tetragonal Ag5Ga4 in No. 139; DFT (PBEsol); DOS within ~0.2 eV of E_F 0.296 states/eV per atom
monoclinic Pt3Se5Te5V2 in No. 8, free-standing 2D crystal, 2 layers; r2SCAN+rVV10 (remark: doubtful); work function Φ 4.9 eV